Computed values

1. monoclinic Hg3CdTe4 (Pc): r2SCAN heat of formation -0.28 eV per atom
2. AlB2-type YB2, tantalum-on-yttrium substitution, sublattice concentration 1/8: HSE06 electronic density of states near the Fermi level (within about 0.4 eV) 0.191 states/eV per atom
3. tetragonal Ba3VO5 (I4/mcm), neutral native barium interstitial, calculated in a cell of 36 atoms: r2SCAN+D3(BJ)-ATM total magnetic moment per cell 6 μB, maximum spin magnetic moment on a single atom 1.331 μB
4. BaMgO2 (P4/nmm), (100) surface, 9.8 Å film: r2SCAN+D4 electron affinity (EA) 0.98 eV
5. TaNbV2N4 (P-6m2): HSE06 electronic density of states near the Fermi level (within about 0.4 eV) 0.190 states/eV per atom
6. trigonal LaAl2Si2 (P-3m1), neutral nitrogen in an interstitial position, 45-atom cell, μ_i = μ_i(pure element): r2SCAN+SOC (remark: doubtful: it includes the strain energy of another functional's geometry) E_f -0.91 eV
7. orthorhombic Sc4GaN5 (Immm), (010) facet, 8.9 Å thick film: HSE06 valence band maximum below the vacuum level 4.33 eV
8. cubic Mn3CoSe4 (P-43m): HSE06 (remark: not the ground state; doubtful) magnetic moment per atom 1.50 μB/atom
9. rhombohedral CsLiTlBi (R3m), (11-20) facet, 4.9 Å thick film: optB88-vdW electron affinity (EA) 2.61 eV
10. tetragonal PtAuAgZn (P4mm), (110) facet, 4.1 Å thick film: r2SCAN+SOC (remark: doubtful) electronic density of states near the Fermi level (within about 0.2 eV) 0.526 states/eV per atom
11. orthorhombic Hf3Zr2ScCoBi2 (Ama2): HSE06 heat of formation -0.33 eV per atom
12. tetragonal In2Al2AsSb3 (P-4m2), neutral arsenic antisite on the antimony site (next to 4 In), 32-atom cell, μ_i = μ_i(pure element): HSE06 (remark: doubtful: it includes the strain energy of another functional's geometry) E_f -0.30 eV
13. Si3Ge2C (Cmc21): PBEsol G_Hill 76.79 GPa, polycrystalline Young's modulus (Hill) 187.7 GPa, ΔH_mix relative to SiC (P63mc) and SiGe (P63mc) 143.3 meV per atom, Poisson's ratio ν_H in the Hill approximation 0.222, empirical Vickers hardness estimate 11.60 GPa, longitudinal wave velocity of the polycrystalline aggregate 7.350 km s⁻¹
14. tetragonal MnRh4NiGa2 (P4/mmm): r2SCAN electronic density of states near the Fermi level (within about 0.4 eV) 0.458 states/eV per atom, spin polarisation near the Fermi level -30.24 %, maximum spin magnetic moment on a single atom 3.945 μB
15. monoclinic Mo5Ag (C2/m): HSE06 electronic density of states near the Fermi level (within about 0.2 eV) 0.435 states/eV per atom
16. NiBi2 (Pa-3): HSE06 electronic density of states near the Fermi level (within about 0.4 eV) 0.399 states/eV per atom
17. trigonal TaSi2 (P3112), titanium-on-silicon substitution, sublattice concentration 1/18: r2SCAN+SOC electronic density of states near the Fermi level (within about 0.4 eV) 0.312 states/eV per atom
18. tetragonal NpOSe (P4/nmm), (100) facet, 7.6 Å thick film: PBEsol magnetic moment per atom 1.00 μB/atom
19. tetragonal MgZrRuRh (P4mm), lithium-on-magnesium substitution, sublattice concentration 1/8: r2SCAN+rVV10 electronic density of states near the Fermi level (within about 0.4 eV) 0.472 states/eV per atom
20. hexagonal Sc3Ir2NiSn3 (P-62m), indium-on-tin substitution, 16.7% In substitution: v2-sregTM electronic density of states near the Fermi level (within about 0.4 eV) 0.412 states/eV per atom
21. cubic BAs (F-43m), Ni substituting for B, 1 in 27: mBJ (remark: doubtful) total magnetic moment per cell 0.185 μB, maximum spin magnetic moment on a single atom 0.091 μB
22. tetragonal CoCu2 (I4/mmm): SevenNet-l3i5 (machine-learned potential) c44 88.52 GPa, Poisson's ratio ν_H in the Hill approximation 0.372
23. monoclinic TiSn2S2Se4 (C2/m): HSE06+D3 a 13.89 Å, length of lattice vector b 3.668 Å, c 9.016 Å, mass density 5.032 g/cm³, ⟨d_NN⟩ 2.568 Å, angle between the a and c axes of the conventional cell 107.1 deg
24. monoclinic RuNi4Si10 (C2/m), cobalt-on-nickel substitution (site 2 of 2), sublattice concentration 1/12: PBEsol electronic density of states near the Fermi level (within about 0.4 eV) 0.262 states/eV per atom
25. Ti3TaNb, (110) surface slab, ≈10-Å-thick layer with the outermost Nb substituted by Hf, indices in the ordered crystal's lattice basis: PBEsol ⟨d_NN⟩ 2.699 Å, distance between the outermost atomic planes 8.820 Å, substituent–host nearest-neighbor distance in the film 2.781 Å
26. hexagonal Zr6GeBi2 (P-62m), (10-10) facet, 13.2 Å thick film: PBEsol E_surf 1.42 J/m2
27. MnPdNiGa (I-4m2): PBEsol lowest optical phonon frequency at Γ (imaginary shown as negative) 135.6 cm^-1
28. trigonal Hf6CoP2 (P31m), niobium-on-hafnium substitution (14-fold site), sublattice concentration 1/18: GAM electronic density of states near the Fermi level (within about 0.4 eV) 0.635 states/eV per atom
29. tetragonal Rb2NiCl5 (I4mm), (100) facet, 17.6 Å thick film: r2SCAN+rVV10 E_surf 0.23 J/m2
30. orthorhombic TiSiGe (Fdd2), (010) facet, 4.3 Å thick film: LDA electron work function 4.45 eV
31. Hf3Zr2S2Se8 (Cm): r2SCAN+rVV10 calculated band gap E_g 0.78 eV
32. orthorhombic W2SeTe3 (Pmc21): r2SCAN+rVV10 electron band mass 0.49 mₑ